Computed values

PtRu₃ (Pmm2, no. 25) (uniaxially strained by +1.6% along [010], zero transverse strain) was studied in PET-OMat-S (machine-learned potential), where its energy relative to the unstrained cell equals 5.486 meV/atom and its uniaxial stress, positive in tension equals 7.639 GPa.
A sheet of As6SSe4Te4 was studied in LDA, where its mean electron effective mass equals 0.10 electron masses.